First-principles data

| Crystal | Symmetry | System | Method | Remark | Result |
|---|---|---|---|---|---|
| TiIr4Zn3 | Im-3m | - | r2SCAN | - | volumetric mass density 15.26 g/cm3; energy relative to the most stable decomposition products 69 meV/atom; atomisation energy per atom 5.18 eV per atom; D(EF) 0.28 per eV per atom |
| TiSiSe | P4/nmm | - | r2SCAN+rVV10 | - | E_f -0.97 eV per atom |
| Ti3Mo2Tc2 | Cmcm | (041) surface | r2SCAN | - | γ_surf 2.80 J/m^2 |
| CsLaTe2 | C2/m | - | r2SCAN+rVV10 | - | average surface energy γ_avg of the Wulff particle 0.32 J/m^2; surface area fraction of the dominant form on the equilibrium crystal shape 43 %; Wulff shape flatness 1.21; Wulff shape elongation 1.39; Wadell sphericity of the Wulff polyhedron 0.81; formation energy ΔEf for a 5 nm crystallite -1.587 eV per atom |
| In4AsP3 | P6_3mc | - | HSE06 | - | calculated direct gap Eg^dir 1.21 eV; calculated band gap in the presence of spin-orbit coupling 1.15 eV |
| (010)-oriented Ni13OsZn6Ga4 surface | P1 | spin-paired calculation | r2SCAN | - | γ_surf 1.82 J/m^2 |
| Ni2ReTe6 | P-31m | - | LDA | - | V/N 22.5 A^3/atom |
| Be2SiS2Br4 | Ibam | (100) surface | r2SCAN | - | γ_surf 0.03 J/m^2 |
| Sn3O4F4 | C2/c | - | r2SCAN+rVV10 | - | calculated direct gap Eg^dir 2.94 eV |
| Sc2TeS2 | R-3m | - | HSE06 | - | calculated direct gap Eg^dir 2.26 eV; calculated band gap in the presence of spin-orbit coupling 1.54 eV |
| HgGaO2 | P-1 | - | r2SCAN | - | shear modulus 40 GPa; elastic modulus (E) 103 GPa |
| ErY2CuO6 | P-1 | - | r2SCAN | 4f moments left out | magnetic moment per atom 0.00 μB/atom |
| Y6HfTcSi8O28 | P1 | - | HSE06 | - | calculated band-gap energy 3.32 eV |
| Sc3SnB5 | P-6m2 | - | PBEsol | - | volumetric mass density 4.73 g/cm3; energy relative to the most stable decomposition products 37 meV/atom; D(EF) 0.38 per eV per atom |
| BaSr2VO5 | I4/mcm | - | r2SCAN | - | V/N 15.6 A^3/atom |
| Au3TaTe4 | P-43m | - | r2SCAN+rVV10 | - | V/N 30.0 A^3/atom |